First-principles data

Calculations on rutile TiO2 with 1 Pb for Ti and 2 interstitial H in 16 formula units (lowest arrangement found, stress-free, space group P1, the ideal rutile cell's axes a ≤ b) with PBEsol on r2SCAN+rVV10 geometries (remark: not checked against measurements; the rutile cell can't hold a distortion that may lower it) yield a mean Ti Born charge Z* parallel to a of 5.87 e, a bb component of the Born effective charge tensor averaged over Ti sites of 5.98 e, a mean Z*<sub>cc</sub>(Ti) of 6.99 e, a mean Pb Born charge Z* parallel to a of 3.30 e, a bb component of the Born effective charge tensor averaged over Pb sites of 3.50 e and a mean Z*<sub>cc</sub>(Pb) of 4.47 e.